Simulation summary

Crystal; Space group; Case; Method; Remark; Result; expt.
W9C; Pmmn; -; r2SCAN; -; formation energy 0.08 eV per atom; -
TiPtCu₂; P2₁/m; -; PET-OMat, harmonic, on a structure that the potential relaxed and DFT didn't; -; "lowest optical phonon at Γ (negative if imaginary) by a learned potential 58 cm⁻¹; highest phonon at Γ without the LO shift by a learned potential 273 cm⁻¹; lowest phonon among the waves that double the cell (negative if imaginary) by a learned potential 33 cm⁻¹; most imaginary phonon (negative, or 0 if there is none) by a learned potential 0 cm⁻¹; top of the phonon spectrum by a learned potential 300 cm⁻¹; mean phonon frequency by a learned potential 160 cm⁻¹"; -
zinc-blende GeSi; F-43m; -; HSE06, with r2SCAN's spin-orbit correction; -; computed band gap in the cell 1.04 eV; Si0.5Ge0.5 (alloy, amorphous): optical gap 1.43 eV (film, hydrogenated a-Si,Ge:H, about 50 at.% Ge, magnetron sputtered, Tauc plot)
BaSr₂Ti₂VN₆; P2₁/m; double counting: following, bands: r2scan, kelvin: 600; r2SCAN+DMFT at 600 K, paramagnetic; -; "paramagnet's gap by DMFT 0.0 eV; mass enhancement by DMFT 1.29; electronic heat capacity coefficient γ by DMFT, per formula unit 4.5 mJ/(mol K²); paramagnet's largest lasting local moment along one axis by DMFT 0.22 μB; largest instantaneous local moment along one axis by DMFT 1.61 μB"; -
Li₇CdMn₆Se₇Br₇; P3; -; r2SCAN+U+rVV10; -; "gain of a spin spiral over the lowest collinear order 2.2 meV per magnetic atom; angle from collinear of the spiral's nearest spins that turn 89 °"; -
CoPdZrO₆; P2₁; -; r2SCAN+U; the magnetic order is undecided; magnetic moment 0.11 μB per atom; -
IrV₂O₆; P4₂/mnm; wavelength: 633, thickness: 10; r2SCAN; -; "reflectance at 633 nm 36 %; plasmonic quality −ε1/ε2 at 633 nm 0.00; lightness L* 62; redness a* 0.00; yellowness b* 10; chroma C* 10"; -
RuIrSn₆; P1̄; -; r2SCAN; -; volume 22.5 Å³ per atom; -
AuAlWO₆; C2/m; -; r2SCAN; -; "density 7.27 g/cm³; energy above competing phases 63 meV/atom; cohesive energy 5.48 eV/atom"; -
(100) LiPd₂Al surface; I4/mmm; -; r2SCAN; -; work function 4.14 eV; -
(121) Fe₃B₄ surface; Immm; -; r2SCAN; -; surface energy 1.90 J/m²; -
(102̄) CuNi₄O₅ surface; C2/m; -; r2SCAN+U; -; ionization energy 4.88 eV; -
La₂MoO₆; P3̄m1; -; r2SCAN; -; formation energy -3.05 eV per atom; -
MnTcO3; R3c; (0001) surface; r2SCAN+U; may be polar; surface energy 1.64 J/m²; -
ordered Ge₀.₄Si₀.₆Se; C222; -; r2SCAN+rVV10; -; "density 3.99 g/cm³; energy above competing phases 37 meV/atom; cohesive energy 3.95 eV/atom; states at Fermi level 0.01 per eV per atom"; -
MoSi₃; Fddd; -; r2SCAN; -; "density 5.11 g/cm³; energy above competing phases 95 meV/atom; cohesive energy 5.17 eV/atom"; -